monoclinic hafnium(IV) oxide, Sr–Nb complex (Sr(Hf)–Nb(Hf)), charge 0, spin 1/2, about C1 symmetry, nucleus: Nb with 7 O at 1.83 to 2.27 Å, part of the defect, 3.87 Å from the atom with the most spin by DD-PBE0 on HSE06 geometries (remark: transition-metal guests' couplings missed their lab check; this charge is never the stable one) -> isotropic ⁹³Nb hyperfine coupling a -0.28 MHz, axial ⁹³Nb hyperfine coupling b (A∥ = a + 2b) 0.23 MHz